formula; symmetry; case; theory; remark; result
CaMgCu; P2₁/c; -; r2SCAN+SOC; -; density of states within about 0.4 eV of the Fermi level 0.533 states/eV per atom
HfTiSSe₃; P3m1; I-for-Se substitution (ISe) (site 6 of 6), 1 in 18; r2SCAN+D3(BJ)+SOC; -; density of states within about 0.4 eV of the Fermi level 0.347 states/eV per atom
In₈P₃As₅; R3m; -; r2SCAN meta-GGA; -; "lattice constant a 4.265 Å; lattice constant c 83.60 Å"
(100)-oriented Sr₂AlBiO₆ surface; I4/m; 5.6 Å film; HISS; -; calculated band gap 3.24 eV
SrMgSc2Au4; R-3m; W substituting for Sc, 1 in 8; HSE12s; -; density of states within about 0.4 eV of the Fermi level 0.499 states/eV per atom
manganese hexafluorotitanate; Fm3̄m; neutral vacant Ti site (VTi), 32-atom cell; r2SCAN meta-GGA; -; "net spin moment of the cell 16 μB; largest spin moment on one atom 4.138 μB"
LaYRu₂Zn; Cm; Hf-for-Y substitution (HfY), 1 in 6; HSE06 hybrid DFT; -; density of states within about 0.4 eV of the Fermi level 0.475 states/eV per atom
(110)-oriented MnPtCuAl surface; F4̄3m; 4.2 Å film; DFT (PBEsol); -; largest spin moment on one atom 3.974 μB
BaBi₂O₄; R3̄m; ultrathin sheet, 3 layers; HSE06+D3; -; calculated smallest direct gap 3.806 eV
germanium phosphide; -; ultrathin sheet; N12; -; ionization potential 5.57 eV
B2 iron monosilicide; -; Pt-for-Fe substitution (PtFe), 1 in 16; r2SCAN meta-GGA; -; "lattice constant a 2.756 Å; mean distance from the doped site to its 8 nearest neighbours 2.493 Å; change in volume per atom 3.195 %"
(010)-oriented Ag₂PdF₄ surface; P2₁/c; 4.4 Å film; DFT (PBEsol); -; surface energy 0.22 J/m²
In₂Ga₄AlSb₇; Imm2; neutral Sb-on-In antisite (SbIn), 28-atom cell; r2SCAN meta-GGA; -; "mean outward shift of the defect site's first shell of neighbours 0.142 Å; largest shift of a host atom 0.218 Å"
(100)-oriented Pd₄Au₃Sn surface; I4/mmm; 4.2 Å film; r2SCAN+D3(BJ); doubtful; density of states within about 0.2 eV of the Fermi level 0.528 states/eV per atom
Ca2SnS2O2; Pbam; -; DFT-LDA; -; mean electron mass 0.32 electron masses
Ta2NbWC2; P3m1; -; HISS; -; density of states within about 0.4 eV of the Fermi level 0.267 states/eV per atom
Ga₃Al₃N₅P; Cm; neutral vacant N site (VN) (site 4 of 5), 36-atom cell, from the pure elements; DFT (PBEsol); -; defect formation energy 4.35 eV
Gd₃YO₆; R3̄; N-for-O substitution (NO) (site 2 of 2), 4.17% N; HSE06 hybrid DFT; -; "calculated gap between filled and empty levels 2.418 eV; net spin moment of the cell 85 μB; largest spin moment on one atom 6.949 μB"
(110)-oriented Ag₂Cu₃F₈ surface; C2/m; 10.2 Å film; r2SCAN+rVV10; -; net moment 0.23 μB per atom
Fe₄CoSb₄; I4/m; -; DFT (PBEsol); -; net moment 0.89 μB per atom
RbLiBr2; Immm; -; PBEsol+D3; -; "shear modulus (Hill average) 6.40 GPa; Young's modulus (Hill average) 16.99 GPa; Poisson's ratio (Hill average) 0.328; longitudinal speed of sound in a polycrystal 2.695 km/s; transverse speed of sound in a polycrystal 1.364 km/s; elastic Debye temperature 145.8 K"
Ti4Mo; I4/m; (100) surface, 10.7 Å film; HISS; doubtful: it includes the strain energy of another functional's geometry; surface energy 2.71 J/m²
K₂AgBr₅; I4mm; -; HSE06 hybrid DFT; -; calculated band gap 0.68 eV
La2Ru2Al; Immm; (100) surface, 4.0 Å film; r2SCAN meta-GGA; -; density of states within about 0.2 eV of the Fermi level 0.720 states/eV per atom